MACE-MPA-0 (machine-learned potential) gives aluminum indium arsenide (Al2InAs3) in #36 (-0.75% uniaxial strain along [001]) a strain energy of 0.511 meV per atom and a σ (uniaxial, tension positive) of -0.862 GPa.
MACE-MPA-0 (machine-learned potential) predicts that barium titanium sulfide (BaTiS4) in #15 (+1% biaxial strain in the (100) plane) has a strain energy of 0.992 meV per atom and an average in-plane stress (tensile positive) of 0.565 GPa.
DFT (PBEsol) gives ordered Cd0.25Hg0.25Zn0.5Te in #8 (+0.5% biaxial strain in the (001) plane) a strain energy of 0.176 meV per atom and an average in-plane stress (tensile positive) of 0.298 GPa.
DFT (PBEsol) predicts that zirconium titanium molybdenum nitride (ZrTi2MoN4) in #160 (-0.5% biaxial strain in the (0001) plane) has a strain energy of 0.773 meV per atom and an average in-plane stress (tensile positive) of -2.200 GPa.
MACE-MPA-0 (machine-learned potential) predicts that intermetallic FeCo3Ni4 in #71 (+1.6% biaxial strain in the (100) plane, other dimensions held) has a strain energy of 7.136 meV per atom and an average in-plane stress (tensile positive) of 6.174 GPa.
DFT (PBEsol) gives BrCl2Rb in #166 (+2% biaxial strain in the (0001) plane) a strain energy of 1.006 meV per atom and an average in-plane stress (tensile positive) of 0.547 GPa.
DFT (PBEsol) predicts that YPd5Al4 in P4/mmm (-0.75% uniaxial strain along [100]) (remark: doubtful: the k-mesh, or the interpolation on it, may be too coarse) has a strain energy of 0.316 meV per atom and a σ (uniaxial, tension positive) of -0.948 GPa.
PET-OMat-S (machine-learned potential) predicts that intermetallic Sc3CoAg2 in #65 (+2.4% biaxial strain in the (001) plane, other dimensions held) has a strain energy of 11.66 meV per atom and an average in-plane stress (tensile positive) of 3.961 GPa.
PET-OMAD-S (machine-learned potential) predicts that calcium metagermanate wollastonite in #2 (+0.8% biaxial strain in the (001) plane) has a strain energy of 0.920 meV per atom and an average in-plane stress (tensile positive) of 1.261 GPa.
DFT-LDA predicts that ordered Cs0.5K0.5Te0.5Se0.5 in #156 (-1.2% uniaxial strain along [11-20]) has a strain energy of 0.306 meV per atom and a σ (uniaxial, tension positive) of -0.184 GPa.
rVV10 predicts that C16H24Cl2N2O4 in #2 (-1% biaxial strain in the (001) plane) has a strain energy of 0.160 meV per atom and an average in-plane stress (tensile positive) of -0.313 GPa.
MACE-MPA-0 (machine-learned potential) predicts that intermetallic Ti3Co5 in #65 (+1% uniaxial strain along [001], other dimensions held) has a strain energy of 0.997 meV per atom and a σ (uniaxial, tension positive) of 2.563 GPa.
r²SCAN+D3(BJ) predicts that Hf2SnS5Te in P3m1 (+3% biaxial strain in the (0001) plane) has a strain energy of 19.18 meV per atom and an average in-plane stress (tensile positive) of 4.196 GPa.
PET-MAD-S 1.6 (machine-learned potential) predicts that ordered Li2Si0.5Ge0.5S3 in #8 (+3% biaxial strain in the (001) plane, other dimensions held) has a strain energy of 9.598 meV per atom and an average in-plane stress (tensile positive) of 2.411 GPa.
SevenNet-0 (machine-learned potential) gives Hf2O8SiTi in #35 (-3% biaxial strain in the (001) plane, other dimensions held) a strain energy of 30.15 meV per atom and an average in-plane stress (tensile positive) of -15.82 GPa.
r²SCAN+D3(BJ)-ATM gives C18H8N4O2 in #12 (+2% uniaxial strain along [100]) a strain energy of 0.124 meV per atom and a σ (uniaxial, tension positive) of 0.214 GPa.
CHGNet 0.3.0 (machine-learned potential) gives hafnium titanium nickel antimonide (Hf2Ti4NiSb) in #6 (+0.8% biaxial strain in the (100) plane) a strain energy of 1.507 meV per atom and an average in-plane stress (tensile positive) of 1.700 GPa.
MEAM (force field) gives VCo3 in Pm-3m (+2% biaxial strain in the (111) plane) a strain energy of 8.015 meV per atom and an average in-plane stress (tensile positive) of 5.541 GPa.
PET-OMAD-S+D3(BJ) (machine-learned potential) predicts that As7B3Ga4 in #160 (+2% biaxial strain in the (0001) plane, other dimensions held) has a strain energy of 8.736 meV per atom and an average in-plane stress (tensile positive) of 3.722 GPa.
MACE-MPA-0 (machine-learned potential) gives lead germanide (PbGe9) in #119 (-0.5% biaxial strain in the (100) plane) a strain energy of 0.474 meV per atom and an average in-plane stress (tensile positive) of -0.612 GPa.
DFT (r2SCAN) gives ordered Ta0.1Nb0.9 in #123 (+2% biaxial strain in the (001) plane, other dimensions held) (remark: doubtful) a strain energy of 15.41 meV per atom.
PET-OMAD-S (machine-learned potential) predicts that intermetallic BaPt3Cu2 in #191 (+2.4% uniaxial strain along [0001], other dimensions held) has a strain energy of 6.853 meV per atom and a σ (uniaxial, tension positive) of 5.041 GPa.
DFT (PBEsol) gives η2-AlCu (+2.25% biaxial strain in the (001) plane) (remark: doubtful) a strain energy of 9.481 meV per atom.
PET-OMat-S (machine-learned potential) gives intermetallic Be5Fe in #216 (-3% uniaxial strain along [001]) a strain energy of 3.917 meV per atom and a σ (uniaxial, tension positive) of -4.995 GPa.